DFT results

| formula | system | theory | remark | result |
|---|---|---|---|---|
| intact Hf-O bond near the interface of amorphous HfO2 on single-layer WSe2 | 2.4 Å into the amorphous HfO2 from interface 1, total charge 0, reaction: Hf-O + HF → Hf-F + H-O | HISS + transition-state theory with a kT/h prefactor | one path at one site in one model; not checked against measurements | log10 of the forward rate constant (s⁻¹) from the ZPE-corrected barrier at 125 °C -0.3; log10 of the forward rate constant (s⁻¹) from the ZPE-corrected barrier at 400 °C 5.3; base-10 logarithm of the reverse rate constant (s⁻¹) including zero-point energy at 125 °C -3.8; base-10 logarithm of the reverse rate constant (s⁻¹) including zero-point energy at 400 °C 3.3 |
| silicon dangling bond with two Si neighbors and one O neighbor, near the interface between Si(001) and HfO2 | 0.4 Å into the Si from interface 1, the upper (001) face of Si against HfO2, total charge 0, reaction: Si-F + H2O → Si-OH + HF | r²SCAN + transition-state theory with a kT/h prefactor | one path at one site in one model; an end point may not be fully relaxed; more than one step, with one saddle converged; not checked against measurements | log10 of the forward rate constant (s⁻¹) from the ZPE-corrected barrier at 125 °C 4.6; log10 of the forward rate constant (s⁻¹) from the ZPE-corrected barrier at 400 °C 8.2 |
| pristine Hf–O bond near the a-HfO2/a-SiO2 interface (structural model 2) | 0.9 Å into the amorphous HfO2 from interface 1, total charge 0, reaction: among the atoms of Hf-O + H2, a step that breaks Hf-O and H-H and forms Hf-O, Hf-H, Hf-O and O-H | HSE06 + transition-state theory with a kT/h prefactor | one path at one site in one model; a more direct path may be much lower; may include a change elsewhere in the stack; not checked against measurements | log10 of the forward rate constant (s⁻¹) from the ZPE-corrected barrier at 125 °C 5.8; log10 of the forward rate constant (s⁻¹) from the ZPE-corrected barrier at 400 °C 8.9 |
| near-interface O vacancy in SiO2/4H-SiC(11-20) | 3.2 Å into the amorphous SiO2 from interface 1, total charge 0, reaction: Si-Si + H2 → Si-H + H-Si | HSE06 + transition-state theory with a kT/h prefactor | one path at one site in one model; may include a change elsewhere in the stack; not checked against measurements | log10 of the forward rate constant (s⁻¹) from the ZPE-corrected barrier at 125 °C -21.1; log10 of the forward rate constant (s⁻¹) from the ZPE-corrected barrier at 400 °C -7.0; base-10 logarithm of the reverse rate constant (s⁻¹) including zero-point energy at 125 °C -21.3; base-10 logarithm of the reverse rate constant (s⁻¹) including zero-point energy at 400 °C -7.1 |
| a Ga dangling bond (backed by three As) near the interface of HfO2 on GaAs(110) | 1.0 Å into the GaAs from interface 1, the upper (110) face of GaAs against HfO2, total charge +1, reaction: Ga-H + H in a bond of the channel → bare Ga + H2 | r²SCAN + transition-state theory with a kT/h prefactor | one path at one site in one model; the bonds that change differ from those named; not checked against measurements | log10 of the forward rate constant (s⁻¹) from the ZPE-corrected barrier at 125 °C 7.9; log10 of the forward rate constant (s⁻¹) from the ZPE-corrected barrier at 400 °C 10.2; base-10 logarithm of the reverse rate constant (s⁻¹) including zero-point energy at 125 °C 5.2; base-10 logarithm of the reverse rate constant (s⁻¹) including zero-point energy at 400 °C 8.6 |
| Si dangling bond backed by two Si and one Ge near the interface of the HfO2/SiO2 stack on Si0.75Ge0.25(001) strained to Si | 0.4 Å into the Si0.75Ge0.25 from interface 1, the upper (001) face of Si0.75Ge0.25 against SiO2, total charge 0, reaction: Si-H + H2O → Si-OH + H2 | HISS + transition-state theory with a kT/h prefactor | one path at one site in one model; the molecule starts bonded to another atom; not checked against measurements | log10 of the forward rate constant (s⁻¹) from the ZPE-corrected barrier at 125 °C -26.4; log10 of the forward rate constant (s⁻¹) from the ZPE-corrected barrier at 400 °C -10.1 |
| an As dangling bond (backed by one As, one Ga and one In) near the interface of Al2O3 on As-terminated In0.5Ga0.5As(001) | 1.3 Å into the In0.5Ga0.5As from interface 1, the upper As-terminated (001) face of In0.5Ga0.5As against Al2O3, total charge 0, reaction: among the atoms of As-H + HCl, a step that breaks As-H and As-H and forms H-H | r²SCAN+rVV10 + transition-state theory with a kT/h prefactor | one path at one site in one model; a more direct path may be much lower; not checked against measurements | log10 of the forward rate constant (s⁻¹) from the ZPE-corrected barrier at 125 °C -9.4; log10 of the forward rate constant (s⁻¹) from the ZPE-corrected barrier at 400 °C 0.0; base-10 logarithm of the reverse rate constant (s⁻¹) including zero-point energy at 125 °C -0.4; base-10 logarithm of the reverse rate constant (s⁻¹) including zero-point energy at 400 °C 5.3 |
| O vacancy close to the SiO2/GaN interface for the two polar orientations of GaN | 3.0 Å into the amorphous SiO2 from interface 1, the Ga face, (0001), of GaN against SiO2, total charge 0, reaction: among the atoms of Si-Si + HF, a step that breaks Ga-F, Si-Si and O-H and forms Ga-H, Si-F and Si-F | HISS + transition-state theory with a kT/h prefactor | one path at one site in one model; a more direct path may be much lower; more than one step, with one saddle converged; not checked against measurements | log10 of the forward rate constant (s⁻¹) from the ZPE-corrected barrier at 125 °C -5.4; log10 of the forward rate constant (s⁻¹) from the ZPE-corrected barrier at 400 °C 2.3; base-10 logarithm of the reverse rate constant (s⁻¹) including zero-point energy at 125 °C -22.4; base-10 logarithm of the reverse rate constant (s⁻¹) including zero-point energy at 400 °C -7.7 |